{"compound": "Y₃CoPt", "space_group": "#14", "method": "DFT-r2SCAN", "magnitude of the Co spin magnetic moment with spin-orbit coupling [Bohr magnetons]": 1.09}